GaAlZnV in No. 119, periodic 1/1 multilayer; DFT (PBEsol); ΔHf: -0.2 eV/atom
Zn2Cu2Ge in No. 164; HSE12s; density of states within about 0.4 eV of the Fermi energy: 0.196 states/eV per atom
ordered YSn0.5Ge0.5 in No. 12, periodic 4/4 multilayer; HISS; density of states within about 0.4 eV of the Fermi energy: 0.399 states/eV per atom
Ga2Al2N2PAs in No. 38, periodic 1/1 multilayer; MS1; density of states within about 0.4 eV of the Fermi energy: 0.072 states/eV per atom
GaAlCr5Mo in No. 115, periodic 2/2 multilayer; TM; ΔHf: 0.0 eV/atom
Ti2CO in P4/mmm; rMS-RPBEl; theoretical E_gap: 0.0 eV
lanthanum(III) sulfide (La2S3) in No. 11; TPSSh; median energy of optical excitations: 5.874 eV
PtNiTi6 in No. 210, periodic 2/2 multilayer; r2SCAN meta-GGA; volume: 15 Å³ per atom